Computed values

Calculations on the Be_{In} defect in bixbyite indium(III) oxide (charge 0, spin 1/2, on the In site with 6 O at a mean 2.19 Å, about C1 symmetry, nucleus: In with 6 O at 2.11 to 2.25 Å, 2.25 Å from the atom with the most spin) with DD-PBE0 on HSE06 geometries (remark: a lower, rearranged state exists; the isotropic part lacks core polarization) yield a Fermi contact hyperfine parameter a of ¹¹⁵In of -61.7 MHz and a ¹¹⁵In dipolar hyperfine coupling T (A∥ = A_iso + 2T) of -2.28 MHz.